First-principles data

According to PBEsol, Mg4LaIr2 (P42/mnm) has a calculated band gap of 0.00 eV. When bulk Al2O3 (phase not stated) is measured, the band gap is 8.8 eV (approximate). At the HSE12s level, the (010) surface of Al2O3 (P21/c) (thickness t = 18.0 Å) shows a calculated band gap of 5.18 eV. According to r2SCAN-L, Cs2Mg2Zn6As5P (Fmm2) has a calculated band gap of 0.48 eV. According to r2SCAN, the (110) surface of Sr2HgAsSb (Cmc21) (thickness t = 8.8 Å) has a calculated band gap of 0.82 eV. At the r2SCAN level, the (10-10) surface of MnIr3Al2 (P-3m1) (thickness t = 7.3 Å) shows a calculated band gap of 0.00 eV. At the HSE06 level, the (010) surface of Ag3Zn2F8 (C2/m) (thickness t = 9.6 Å) shows a calculated band gap of 0.00 eV. At the rev-vdW-DF2 level, a (10-10) surface slab of InBiO2 (thickness ≈ 9 Å, indices referred to the ordered cell, Au substituted for the outermost Bi) shows a calculated band gap of 0.00 eV. According to r2SCAN+D3(BJ), a 2D slab of AuHS (Aem2) (3 ML) has a calculated band gap of 1.96 eV.